Computed values

orthorhombic scandium oxide fluoride (space group Pmmn, orthorhombic)
functional: evGW@r²SCAN
calculated Eg (direct): 8.957 eV

orthorhombic CsKPdSe₂ (space group Imm2, orthorhombic)
functional: SCAN
directional harmonic mean hole mass ⟨1/mh*⟩⁻¹: 1.075 mₑ

tetragonal Nb₅TaW₄ (space group P4/mmm, tetragonal)
functional: PBEsol
atomic volume: 16.7 A^3/atom

rhombohedral Cu₆Ta₇ (space group R-3m, rhombohedral)
functional: N12
atomic volume: 14.8 A^3/atom

wurtzite cadmium(II) selenide, -2.4% strain applied along the [1-100] axis
functional: HSE06
⟨ε⊥⟩: 0.835 %

trigonal Ag₂Al₃Co (space group P3m1, trigonal)
functional: MACE-MPA-0 (machine-learned potential)
atomic volume: 15.5 A^3/atom

tetragonal Ba₄Ge₃N₈Si (space group P-4, tetragonal)
functional: vdW-DF-cx
remark: doubtful: it includes the strain energy of another functional's geometry
E_form: -0.96 eV/atom

tetragonal Al₅As₂N₃ (space group I4/mmm, tetragonal)
functional: r2SCAN
electronic DOS in a window of about ±0.2 eV centered on the Fermi energy: 0.119 states/eV per atom